Computed values

We ran DFT-LDA on the neutral copper vacancy (site 2 of 2) in ordered Cu₃In₀.₅Ga₀.₅ (space group P-6m2, no. 187) (24-atom cell, from the pure elements) (remark: doubtful: it includes the strain energy of another functional's geometry) and found that its formation energy is 0.8 eV.
When a niobium dopant on a silicon site in thortveitite-type indium disilicate (25% Nb) is calculated with DFT-LDA (remark: doubtful: the moment doesn't fit the electron count, so bands are partly filled on this k-mesh), the net spin moment of the cell is 0.610 μB and the largest spin moment on one atom is 0.358 μB.
When a gallium dopant on an indium site (site 3 of 5) in indium aluminum phosphide (In₅Al₂P₇) (space group P1, no. 1) (1 in 10) is calculated with r2SCAN meta-GGA, the lattice constant a is 4.062 Å, the lattice constant b is 7.033 Å, the lattice constant c is 12.19 Å, the mean distance from the doped site to its 4 nearest neighbours is 2.386 Å and the change in volume per atom is -1.664 %.
We ran DFT (PBEsol) on a (110)-oriented surface of Ta-Nb-V-W compound TaNbVW (space group F-43m, no. 216) (6.7 Å film) and found that its density of states within about 0.2 eV of the Fermi level is 1.268 states/eV per atom.
When a zinc dopant on a copper site in strontium copper arsenide (SrCu₄As₂) (space group P4₂/mnm, no. 136) (1 in 16) is calculated with HSE06 hybrid DFT, the substitution energy is 0.0 eV.
When the Sr-Cu compound Sr₂Cu (space group I4/mcm, no. 140) is calculated with optB86b-vdW, the density of states within about 0.4 eV of the Fermi level is 0.829 states/eV per atom.
When neutral vanadium on the tungsten site in Ta-V-W compound Ta₂V₃W (space group R-3m, no. 166) (24-atom cell, from the pure elements) is calculated with HSE06 hybrid DFT (remark: doubtful: it includes the strain energy of another functional's geometry), the formation energy is 0.4 eV.
We ran B3PW91 on the neutral oxygen vacancy (next to 2 In and 1 Sb) in MoIn₂SbO₈ (space group Cmmm, no. 65) (24-atom cell) (remark: not the ground state) and found that its theoretical gap between filled and empty levels is 1.305 eV, its net spin moment of the cell is 1.992 μB and its largest spin moment on one atom is 0.809 μB.
When the neutral rhodium vacancy in yttrium rhodium silicide (Y₂Rh₃Si) (space group P6₃/mmc, no. 194) (36-atom cell) is calculated with r2SCAN+SOC, the density of states within about 0.4 eV of the Fermi level is 0.513 states/eV per atom.
We ran SG4 on a (010)-oriented surface of zirconium cobalt silicide (ZrCoSi) (space group Pnma, no. 62) (3.8 Å film) and found that its density of states within about 0.2 eV of the Fermi level is 1.120 states/eV per atom.
We ran r2SCAN+D3(BJ) on Hf₂TeS₃Cl₄ (space group Cm, no. 8) and found that its formation energy is -1.6 eV/atom.
We ran r2SCAN meta-GGA on a potassium dopant on a strontium site (8-fold site) in Sr₂B₂S₅ (space group P1, no. 1) (1 in 8) and found that its net spin moment of the cell is 1 μB and its largest spin moment on one atom is 0.215 μB.
When Rb₂CuAgHfTe₄ (space group C222, no. 21) is calculated with PET-OMat-S (machine-learned potential), the transverse speed of sound in a polycrystal is 1.339 km/s and the elastic Debye temperature is 136.2 K.
We ran HSE06+D3(BJ) on an atomically thin sheet of tungsten tin sulfide (W₄SnS₁₀) (space group Cm, no. 8) (2 layers) (remark: doubtful) and found that its electron affinity is 5.5 eV.
We ran WC on the (100) surface of Ti2CoIn (space group C2/m) (12.3 Å film) (remark: doubtful: it includes the strain energy of another functional's geometry) and found that its surface energy is 1.9 J/m2.
When Cu₂HgSiS₂Te₂ (space group Fmm2, no. 42) is calculated with MS0 (remark: doubtful: it includes the strain energy of another functional's geometry), the formation energy is -0.2 eV/atom.
When the (0001) surface of Co3Ni3Cu (space group P63/m) (10.0 Å film) is calculated with HSE06 hybrid DFT (remark: doubtful: the cells may be in different spin or electronic states, so their differences needn't come from the stated change), the work function is 4.3 eV.
When strontium aluminum indium oxide (Sr₆AlInO₂) (space group Fm-3m, no. 225) is calculated with SevenNet-l3i5 (machine-learned potential), the bulk modulus is 38 GPa.
We ran optPBE-vdW on the Sc-Zr-Ta-Co compound Sc₄ZrTaCo₆ (space group I4/mmm, no. 139) and found that its volume is 15 Å³/atom.
When the neutral germanium vacancy in strontium nickel aluminum germanide (Sr₃NiAl₃Ge₂) (space group P31m, no. 157) (27-atom cell, from the pure elements) is calculated with DFT (PBEsol), the formation energy is 0.9 eV.
We ran r2SCAN meta-GGA on a sodium dopant on an aluminum site in CaTi2O4-type magnesium aluminate (1 in 12) and found that its lattice constant a is 2.796 Å, its lattice constant b is 9.270 Å, its lattice constant c is 9.439 Å, its mean distance from the doped site to its 6 nearest neighbours is 2.152 Å and its change in volume per atom is 2.555 %.
We ran MACE-MPA-0 (machine-learned potential) on CoPdGe₂Si₂ (space group R3m, no. 160) and found that its shear modulus (Hill average) is 33.15 GPa, its Young's modulus (Hill average) is 91.62 GPa, its elastic constant C11 is 154.9 GPa, its elastic constant C12 is 100.1 GPa, its elastic constant C13 is 120.5 GPa and its elastic constant C33 is 192.2 GPa.
We ran HSE12s on an atomically thin sheet of vanadium tin selenide (V₂Sn₃Se₁₀) (space group C2/m, no. 12) (2 layers) and found that its net magnetic moment is 0.2 μB/atom.
We ran DFT-LDA on a (110)-oriented surface of Pd-Ni-Al compound PdNi₂Al₃ (space group P4/mmm, no. 123) (8.2 Å film) (remark: doubtful) and found that its density of states within about 0.2 eV of the Fermi level is 0.445 states/eV per atom.
We ran r2SCAN meta-GGA on GaAl₆P₆As (space group R3m, no. 160) and found that its theoretical widest gap near the Fermi level is 1.698 eV and its theoretical gap between filled and empty levels is 1.698 eV.
We ran SCAN+rVV10 on the (110) surface of Pb2HgO2Cl2 (space group C2/m) (3.7 Å film) and found that its electron affinity is 2.6 eV.
We ran r2SCAN meta-GGA on the (11-20) surface of MgPb3S2Se2 (space group R3m) (10.3 Å film) and found that its ionization energy is 4.7 eV.
We ran DFT (PBEsol) on a (110)-oriented surface of Hf-V-Au compound HfVAu₄ (space group P4/mmm, no. 123) (4.9 Å film) and found that its surface energy is 1.3 J/m2.
When TlPb5Sn2S4Se4 (space group P-1) (far pair) is calculated with r2SCAN meta-GGA, the interaction energy of the pair (negative for attraction) is 0.075 eV.
When a (100)-oriented surface of cesium vanadium fluoride (Cs₂VF₄) (space group I4/mmm, no. 139) (8.5 Å film) is calculated with r2SCAN+D3(BJ)-ATM (remark: not the ground state), the net magnetic moment is 0.4 μB/atom.
When Mg2Cr2O7 (space group C2/m) is calculated with HSE06 hybrid DFT, the net magnetic moment is 0.2 μB/atom.
We ran PET-OMat-S (machine-learned potential) on a (101)-oriented surface of Co-Au-Sn compound CoAuSn₄ (space group P4/mmm, no. 123) (3.7 Å film) and found that its surface energy is 0.5 J/m2.